Calculated properties

Formula, Space group, Method, Result
ordered Rb0.875Na0.125Si, No. 205, r2SCAN, formation energy -0.1 eV per atom
VGaAsO, No. 129, r2SCAN, quadrupole coupling size (Ga) 8.86 MHz; highest NQR line (Ga) 4.43 MHz; field gradient Vzz (As) -5.82 ×10²¹ V/m²; field gradient's asymmetry (As) 0.17; quadrupole coupling size (As) 43.8 MHz; highest NQR line (As) 22.0 MHz
C16H12Br2N4Zn, No. 2, r2SCAN+rVV10, calculated band gap 3.1 eV
Ir3In2Sn2, No. 12, r2SCAN, unscreened plasma energy of free electrons 4.07 eV; least unscreened plasma energy over polarisations 2.70 eV; lowest plasmon 14.19 eV; plasmonic quality −ε1/ε2 at 633 nm 0.19; sunlight absorbed by an opaque piece 42 %; daylight through a 10 nm film 33 %
MnTa2S5, No. 63, r2SCAN+rVV10, largest spin moment within a sphere 2.95 μB
Mg2Pd3Hg, Cmmm, r2SCAN, resistivity times mean free path along worst axis 17.9 ×10⁻¹⁶ Ω m²
LaAl3H12, No. 166, r2SCAN, "electrons per atom (filled shells, H 1s) 1.2; band centre from the valence band top (filled shells, H 1s) -2.55 eV"
CuAu2InTe4, No. 121, r2SCAN+rVV10, mean Bader charge (Cu) 0.20 e; mean Bader charge (Au) -0.26 e; mean Bader charge (In) 0.76 e; mean Bader charge (Te) -0.11 e
BaCa2Ag2, No. 36, r2SCAN, states at the Fermi level 0.75 per eV per atom
NbV3Ga2C2, No. 156, r2SCAN, formation energy -0.6 eV per atom
SiO2, No. 64, r2SCAN, electron density of states mass 0.61 m_e; effective density of conduction states at 300 K 1.2e+19 per cm³; distance to the next conduction band 1.68 eV; hole mass 2.4 m_e; hole density of states mass 4.0 m_e; effective density of valence states at 300 K 2e+20 per cm³
CsYCoCl6, C2, HSE06, calculated least direct gap 4.68 eV
RuRh4Pt5, No. 123, r2SCAN, "electrons per atom (filled shells, Ru 4d) 7.2; band centre from the Fermi level (filled shells, Ru 4d) -3.06 eV; electrons per atom (filled shells, Rh 4d) 8.2; band centre from the Fermi level (filled shells, Rh 4d) -2.77 eV; electrons per atom (filled shells, Pt 5d) 8.8; band centre from the Fermi level (filled shells, Pt 5d) -3.96 eV"
Ca9Al4, I4/m, r2SCAN, mean Bader basin volume (Ca) 18.5 Å³; mean Bader basin volume (Al) 59.3 Å³
C12H16BrFN2Pd, No. 2, r2SCAN+rVV10, formation energy -0.1 eV per atom
MoRu2Zn, No. 123, r2SCAN, wavelength (dip in reflectance) 420 nm; reflectance (dip in reflectance) 57 %